First-principles data

Task: estimate the HSE06 on r²SCAN geometries result for Ga substituting for Si at the Si-core Lomer edge dislocation in cubic carborundum (SiC) (space group F-43m, no. 216) (Burgers vector 1/2⟨110⟩, line along ⟨110⟩, glide plane (001), core structure: 5/7 ring, one defect per 12.3 Å of line) (remark: not checked against measurements; the crystal between the cell's cores is strongly sheared).
Answer: ground-state charge of the core-segregated defect with EF at the middle of the band gap -1 e, equilibrium charge state q in the bulk for EF = E_VBM + Eg/2 -1 e, core-site defect level (0/-1) above bulk Ev 0.47 eV and Fermi level above the bulk VBM at which the defect in the bulk changes between charge states 0 and -1 0.25 eV